Simulation summary

At the RPBE level, 5-atom Ta cluster on the Rh(111) surface (best structure from the search, no reaction with the substrate) (remark: the same calculation in r2SCAN+rVV10 missed its lab check) shows an energy gain per atom on clustering of isolated adatoms (positive if clustering is favourable) of -0.24 eV, a dissociation energy for loss of one atom as an isolated adatom of -0.16 eV, an excess energy per atom relative to the bulk metal of 0.45 eV, an average energy per atom needed to remove all atoms of the cluster from the surface to vacuum as free atoms of 7.03 eV and an E_frag (3 + 2 atoms, fragments adsorbed) of 0.06 eV. At the HSE06+D3(BJ)//r2SCAN+rVV10 level, a 2-atom Rh cluster on Si(111), with one CH3 on each top Si atom (lowest form found, unreacted with the surface) (remark: the same calculation in r2SCAN+rVV10 missed its lab check; may include a change of the surface itself; an atom lies within the surface; the lowest form lies wholly beneath the top layer) shows an energy gain per atom on clustering of isolated adatoms (positive if clustering is favourable) of 0.47 eV, a dissociation energy for loss of one atom as an isolated adatom of 0.94 eV and an average energy per atom needed to remove all atoms of the cluster from the surface to vacuum as free atoms of 4.71 eV. At the RPBE level, 4-atom Bi cluster on the Pt(111) surface (best structure from the search, no reaction with the substrate) (remark: the same calculation in r2SCAN+rVV10 missed its lab check) shows an energy gain per atom on clustering of isolated adatoms (positive if clustering is favourable) of -0.36 eV, an average energy per atom needed to remove all atoms of the cluster from the surface to vacuum as free atoms of 3.48 eV and an E_frag (2 + 2 atoms, fragments adsorbed) of -0.64 eV. At the RPBE level, Al_4 cluster on the clean RuO2(110) surface (best structure from the search, no reaction with the substrate) (remark: the same calculation in r2SCAN+rVV10 missed its lab check; a larger cell may hold a lower, longer shape; rests on an intact structure that is metastable against reacting with the surface; the slab's magnetism may be an artefact) shows an energy gain per atom on clustering of isolated adatoms (positive if clustering is favourable) of 0.06 eV, a dissociation energy for loss of one atom as an isolated adatom of 0.25 eV, an excess energy per atom relative to the bulk metal of -0.82 eV, an average energy per atom needed to remove all atoms of the cluster from the surface to vacuum as free atoms of 3.97 eV and an E_frag (2 + 2 atoms, fragments adsorbed) of -1.24 eV. According to DFT (PBEsol), a 4-atom Bi cluster on bare TiC(100) (lowest form found, unreacted with the surface) (remark: the same calculation in r2SCAN+rVV10 missed its lab check) has an energy gain per atom on clustering of isolated adatoms (positive if clustering is favourable) of 0.57 eV, a dissociation energy for loss of one atom as an isolated adatom of 0.72 eV, an average energy per atom needed to remove all atoms of the cluster from the surface to vacuum as free atoms of 3.22 eV and an E_frag (2 + 2 atoms, fragments adsorbed) of 0.19 eV. According to RPBE, Co_2 cluster on the clean IrO2(110) surface (best structure from the search, no reaction with the substrate) (remark: the same calculation in r2SCAN+rVV10 missed its lab check; may include a change of the surface itself; the thin slab distorts) has an energy gain per atom on clustering of isolated adatoms (positive if clustering is favourable) of 0.21 eV and a dissociation energy for loss of one atom as an isolated adatom of 0.43 eV. According to DFT (PBEsol), W_6 cluster on the clean RuAl(110) surface (best structure from the search, no reaction with the substrate) (remark: the same calculation in r2SCAN+rVV10 missed its lab check) has an energy gain per atom on clustering of isolated adatoms (positive if clustering is favourable) of 0.41 eV, a dissociation energy for loss of one atom as an isolated adatom of 0.22 eV, an excess energy per atom relative to the bulk metal of 1.54 eV, an average energy per atom needed to remove all atoms of the cluster from the surface to vacuum as free atoms of 7.61 eV, an E_frag (4 + 2 atoms, fragments adsorbed) of 1.21 eV and an E_frag (3 + 3 atoms, fragments adsorbed) of 1.59 eV. According to r2SCAN+rVV10, a 5-atom Zn cluster on bare InP(110) (lowest form found, unreacted with the surface) (remark: this method missed its lab check; the intact adatom is only metastable; the flat form isn't level) has an energy gain per atom on clustering of isolated adatoms (positive if clustering is favourable) of 0.05 eV and a dissociation energy for loss of one atom as an isolated adatom of 0.24 eV. At the rev-vdW-DF2 level, the In_6 cluster on a 1T-HfS2 monolayer (best structure from the search, no reaction with the substrate) (remark: the same calculation in r2SCAN+rVV10 missed its lab check; a larger cell may hold a lower, longer shape) shows an energy gain per atom on clustering of isolated adatoms (positive if clustering is favourable) of -0.29 eV, a dissociation energy for loss of one atom as an isolated adatom of -0.61 eV, an average energy per atom needed to remove all atoms of the cluster from the surface to vacuum as free atoms of 2.04 eV and an E_frag (3 + 3 atoms, fragments adsorbed) of -0.88 eV. At the RPBE level, Mn_4 on O-terminated TiN(111), O filling every site of the next N layer (best structure from the search, no reaction with the substrate) (remark: the same calculation in r2SCAN+rVV10 missed its lab check; an idealized termination) shows an energy gain per atom on clustering of isolated adatoms (positive if clustering is favourable) of -0.13 eV, a dissociation energy for loss of one atom as an isolated adatom of -0.20 eV, an average energy per atom needed to remove all atoms of the cluster from the surface to vacuum as free atoms of 1.95 eV and an E_frag (2 + 2 atoms, fragments adsorbed) of 0.20 eV. At the r2SCAN+rVV10 level, Fe_2/β-Si3N4(0001) (bare surface) (best structure from the search, no reaction with the substrate) (remark: this method missed its lab check; the surface is metastable, as it has a lower form) shows an energy gain per atom on clustering of isolated adatoms (positive if clustering is favourable) of -0.28 eV, a dissociation energy for loss of one atom as an isolated adatom of -0.56 eV, an excess energy per atom relative to the bulk metal of 0.33 eV and an average energy per atom needed to remove all atoms of the cluster from the surface to vacuum as free atoms of 4.55 eV. According to r2SCAN+rVV10, In_5 cluster on the clean TaC(100) surface (best structure from the search, no reaction with the substrate) (remark: this method missed its lab check) has an energy gain per atom on clustering of isolated adatoms (positive if clustering is favourable) of 0.34 eV, a dissociation energy for loss of one atom as an isolated adatom of 0.22 eV, an average energy per atom needed to remove all atoms of the cluster from the surface to vacuum as free atoms of 2.81 eV and an E_frag (3 + 2 atoms, fragments adsorbed) of 0.29 eV.